Calculated properties

* intermetallic CsK3Ag2Bi2 in No. 6: HSE06 (remark: doubtful: it includes the strain energy of another functional's geometry) E_mix (ref. K2AgBi and Cs2AgBi, both Cmcm) 9.257 meV atom⁻¹